Simulation summary

| Formula | Space group | System | Functional | Remark | Result |
|---|---|---|---|---|---|
| tetragonal Ag2 Ba1 O2 | #141 | Cl$_\text{O}$, chemical potentials set by the host's decomposition products | r²SCAN with HSE06 band edges | further charges may be stable | midgap formation energy 2.39 eV |
| hexagonal magnesium carbodiimide (MgCN$_{2}$) | #194 | Mg$_\text{i}$, at the defect's most favorable μ limit | r²SCAN with HSE06 band edges | - | midgap formation energy 3.83 eV |
| hexagonal As1 B1 Ba3 O3 | #194 | C$_\text{As}$ | DFT-HSE06 | - | (2+/+) level relative to the valence band maximum 0.15 eV; (2+/+) level's depth below the conduction band minimum 2.14 eV; (+/0) level relative to the valence band maximum 0.81 eV; (+/0) level's depth below the conduction band minimum 1.48 eV; (0/-) level relative to the valence band maximum 1.35 eV; (0/-) level's depth below the conduction band minimum 0.95 eV |
| K2GeF6 | P-3m1 | (01-11) surface, ending in 2 F over F, from the bulk band edges | DFT-HSE06 | - | ionization energy 10.65 eV |
| tetragonal Ag1 Ga1 Hg2 S4 | #121 | Li$_\text{Hg}$ | r²SCAN with HSE06 band edges | - | (+/0) level relative to the valence band maximum 0.04 eV; (+/0) level's depth below the conduction band minimum 1.15 eV; (0/-) level relative to the valence band maximum 0.16 eV; (0/-) level's depth below the conduction band minimum 1.03 eV |
| (11$\bar{2}$2) trigonal Ba1 F6 Ga1 In1 surface | #156 | terminated by F over a half-occupied layer of F and GaF, from the bulk band edges | DFT-r2SCAN | - | electron affinity (EA) 1.27 eV |
| monoclinic H1 Li1 O3 P1 Tl1 | #5 | Cl$_\text{O}$, 4c site (0.15, 0.56, 0.59) | r²SCAN+rVV10 with HSE06 band edges | - | E$_{ZPL}$ (hole capture, initial charge -1) 2.95 eV; lattice relaxation energy for hole capture by the -1 charge state 1.04 eV; emission peak energy for radiative hole capture in charge state -1 1.91 eV; PL band width W(300 K) for hole capture by the -1 state 0.68 eV |
| β-Ga2O3 | C2/m | C on O's site next to F on O's site | DFT-HSE06 | - | association energy (isolated defects minus complex) for Fermi energy at mid-gap -0.71 eV; association energy (isolated defects minus complex) for Fermi energy at the conduction band edge 1.50 eV; association energy (isolated defects minus complex) for neutral pair from neutral constituents 1.09 eV |
| orthorhombic Be1 Hg2 Te3 | #36 | Te$_\text{Hg}$ | r²SCAN+rVV10 with HSE06 band edges | further charges may be stable | PL band width W(300 K) for hole capture by the -2 state 0.29 eV |
| TaS4 | C2/c | (11-1) surface, ending in 3 S over S | r²SCAN+rVV10 | - | isotropic part of the surface stress tensor (positive for tension) 0.0 N/m |
| SiSeS | Ima2 | (010) surface, ending in Se over S | r²SCAN+rVV10 | - | outward shift δz of outer Se atoms with respect to mid-slab 0.11 Å |
| (10$\bar{1}$0) hexagonal Al1 Gd3 Mn1 S7 surface | #173 | terminated by a half-occupied layer of Mn over 2 S | DFT-r2SCAN | - | outward shift δz of outer Mn atoms with respect to mid-slab -0.35 Å |